crystal  space group  theory  RPA energy with respect to decomposition products [meV per atom]
hexagonal Hf$_5$Si$_3$  P6$_3$/mcm, no. 193  the RPA on the rivals' mixture (on r²SCAN's orbitals)  34
orthorhombic Al$_3$As$_3$Be$_2$Te$_2$  Imm2, no. 44  the RPA on the rivals' mixture (on r²SCAN's orbitals)  42
Nb3N5  Cmcm  the RPA on the rivals' mixture (on r²SCAN's orbitals)  128